When the (001) surface of IrO2 in P42/mnm (4.8 Å film) is calculated with PBE, the workfunction is 4.8 eV.